DFT results

Crystal & Case & Functional & Remark & Result \\
\hline
aqueous cleavage of the Si-O bond of Si(OH)-O at a corner of the cube Si8O12, whose other corners bear H (a cluster model of SiO2) by HF2⁻ & 3 additional explicit water molecules, 1 M etchant, associative mechanism & ωB97M-V/SMD//B3LYP-D4 & this method missed its lab check & electronic energy of the reactant complex relative to the separated reactants -42.9 kJ/mol; electronic energy of the first transition state relative to the separated reactants (Si-F forms) -17.3 kJ/mol; electronic energy of the intermediate relative to the separated reactants (adduct) -37.0 kJ/mol; electronic energy of the second transition state relative to the separated reactants (Si-O breaks and H transfer) -17.1 kJ/mol; electronic energy of the product complex relative to the separated reactants -52.2 kJ/mol \\
the aqueous oxidation of the Ge-Ge bond of GeH2(GeH3)-GeH3 (a cluster model of germanium) by HO2⁻ & 2 further explicit waters, etchant at 1 mol/L, one-step oxidation & ωB97M-V/SMD//B3LYP-D4 & this method missed its lab check & electronic energy of the reactant complex relative to the separated reactants -25.7 kJ/mol; electronic energy of the transition state relative to the separated reactants (2 Ge-O bonds form, Ge-Ge breaks, O-O breaks and H transfer) 67.6 kJ/mol; electronic energy of the product complex relative to the separated reactants -370.7 kJ/mol \\
Si–O bond-breaking reaction between H2O and the organosilicate low-k model compound Si(CH$_{3}$)(OH)$_{2}$-OSiH$_{3}$ in the aqueous phase & direct path (no adduct), 1 extra explicit water, pure water & ωB97M-V/SMD//B3LYP-D4 & this method missed its lab check & electronic energy of the reactant complex relative to the separated reactants -36.1 kJ/mol; electronic energy of the transition state relative to the separated reactants (Si-O forms, Si-O breaks and 2 H transfers) 78.3 kJ/mol; electronic energy of the product complex relative to the separated reactants -16.3 kJ/mol \\
the aqueous oxidation of the Si-Si bond of Si(SiH3)(OH)2-SiH3 (a cluster model of silicon) by HOCl & 3 further explicit waters, etchant at 1 mol/L, one-step oxidation & ωB97M-V/SMD//B3LYP-D4 & this method missed its lab check & electronic energy of the reactant complex relative to the separated reactants -37.0 kJ/mol; electronic energy of the transition state relative to the separated reactants (2 Si-O bonds form, Si-Si breaks, O-Cl breaks and 2 H transfers) 16.4 kJ/mol; electronic energy of the product complex relative to the separated reactants -534.5 kJ/mol \\
reaction of Si(NHSiH$_{3}$)(NH$_{2}$)$_{2}$-NH$_{2}$ (Si3N4 cluster model) with two HF in water to break the Si–N bond & associative route in 1 M pre-associated etchant with 3 extra explicit solvent waters & ωB97M-V/SMD//B3LYP-D4 & this method missed its lab check & electronic energy of the reactant complex relative to the separated reactants -79.2 kJ/mol; electronic energy of the first transition state relative to the separated reactants (Si-F forms) -58.1 kJ/mol; electronic energy of the first intermediate relative to the separated reactants (adduct) -130.4 kJ/mol; electronic energy of the second intermediate relative to the separated reactants (adduct) -130.2 kJ/mol; electronic energy of the second transition state relative to the separated reactants (2 H transfers) -120.7 kJ/mol; electronic energy of the third intermediate relative to the separated reactants (adduct) -161.3 kJ/mol \\
the aqueous cleavage of the Sc-O bond of Sc(OH)2(H2O)-OSi(OH)3 (a cluster model of a silicate of Sc) by HCl & 3 further explicit waters, etchant at 1 mol/L, its parts already together, a path on which the metal first binds the new group & ωB97M-V/SMD//B3LYP-D4 & this method missed its lab check; includes the metal's uptake of water; the metal may hold too few waters; forms with a further bridge, which can be much lower, were left out & electronic energy of the reactant complex relative to the separated reactants -178.4 kJ/mol; electronic energy of the first transition state relative to the separated reactants (Sc-Cl forms) -145.4 kJ/mol; electronic energy of the first intermediate relative to the separated reactants (with the bond whole and a new group other than water on the metal) -177.0 kJ/mol; electronic energy of the second transition state relative to the separated reactants (2 H transfers) -120.0 kJ/mol; electronic energy of the second intermediate relative to the separated reactants (with the bond whole and a new group other than water on the metal) -144.6 kJ/mol; electronic energy of the third transition state relative to the separated reactants (Sc-O breaks) -120.4 kJ/mol \\
aqueous cleavage of the Sc-O bond of Sc(OH)$_{2}$(H$_{2}$O)-OSi(OH)$_{3}$ (a cluster model of a silicate of Sc) by acid hydrolysis with H$_{3}$O⁺ & hydrolysis in 1 M etchant with 3 extra explicit solvent waters & ωB97M-V/SMD//B3LYP-D4 & this method missed its lab check; includes the metal's uptake of water; the metal may hold too few waters; forms with a further bridge, which can be much lower, were left out & electronic energy of the reactant complex relative to the separated reactants -169.6 kJ/mol; electronic energy of the transition state relative to the separated reactants (Sc-O breaks) -109.6 kJ/mol; electronic energy of the product complex relative to the separated reactants -141.9 kJ/mol \\
aqueous cleavage of the Si-B bond of Si(OH)3-BH3⁻ (a cluster model of boron-doped silicon) by F⁻ & 1 M etchant, +3 explicit H2O, dissociative route & ωB97M-V/SMD//B3LYP-D4 & this method missed its lab check; continuum solvation is poor at so high a charge & electronic energy of the reactant complex relative to the separated reactants -45.3 kJ/mol; electronic energy of the first transition state relative to the separated reactants (H transfer) 83.1 kJ/mol; electronic energy of the first intermediate relative to the separated reactants (with the bond whole) -15.5 kJ/mol; electronic energy of the second transition state relative to the separated reactants (3 H transfers) 38.8 kJ/mol; electronic energy of the second intermediate relative to the separated reactants (with the bond broken and nothing in its place) -10.1 kJ/mol; electronic energy of the third transition state relative to the separated reactants (Si-F forms) 16.9 kJ/mol \\
cleavage of the Ti–O bond of the titanium silicate cluster model Ti(OH)$_{3}$-OSi(OH)$_{3}$ by HF$_{2}$⁻ in water & 3 additional explicit water molecules, 1 M etchant, pathway in which the metal first binds the incoming group & ωB97M-V/SMD//B3LYP-D4 & this method missed its lab check; includes the metal's uptake of water; the metal may hold too few waters; forms with a further bridge, which can be much lower, were left out & electronic energy of the reactant complex relative to the separated reactants -101.2 kJ/mol; electronic energy of the second transition state relative to the separated reactants (Ti-F forms) -118.3 kJ/mol; electronic energy of the third transition state relative to the separated reactants (H transfer) -110.4 kJ/mol \\
Si-H cleavage reaction between the F⁻ anion and silicon in aqueous media (cluster model: SiH(SiH$_{3}$)F-H) & 3 additional explicit water molecules, 1 M etchant, associative mechanism & ωB97M-V/SMD//B3LYP-D4 & this method missed its lab check & electronic energy of the reactant complex relative to the separated reactants -27.5 kJ/mol; electronic energy of the intermediate relative to the separated reactants (adduct) -69.5 kJ/mol; electronic energy of the second transition state relative to the separated reactants (Si-H breaks and H transfer) 39.2 kJ/mol; electronic energy of the product complex relative to the separated reactants -125.9 kJ/mol \\
aqueous-phase reaction Si(OSiH$_{3}$)$_{2}$F-OSiH$_{3}$ + H2O (+ CH3COOH) breaking the Si-O bond (cluster model of SiO$_{2}$) & 3 additional explicit water molecules, 1 M etchant, associative mechanism & ωB97M-V/SMD//B3LYP-D4 & this method missed its lab check & electronic energy of the reactant complex relative to the separated reactants -35.8 kJ/mol; electronic energy of the first transition state relative to the separated reactants (Si-O forms) -23.9 kJ/mol; electronic energy of the intermediate relative to the separated reactants (adduct) -35.6 kJ/mol; electronic energy of the second transition state relative to the separated reactants (Si-O breaks and 2 H transfers) 1.7 kJ/mol; electronic energy of the product complex relative to the separated reactants -32.7 kJ/mol \\
neutral Si–N hydrolysis of SiF$_{3}$-NHSiH$_{3}$ (Si3N4 cluster model) in water & model with 6 extra explicit waters, reacting associatively in pure water & ωB97M-V/SMD//B3LYP-D4 & this method missed its lab check & electronic energy of the reactant complex relative to the separated reactants -24.6 kJ/mol; electronic energy of the first intermediate relative to the separated reactants (adduct) -59.4 kJ/mol; electronic energy of the second transition state relative to the separated reactants (H transfer) -50.0 kJ/mol; electronic energy of the second intermediate relative to the separated reactants (adduct) -87.2 kJ/mol; electronic energy of the product complex relative to the separated reactants -112.5 kJ/mol \\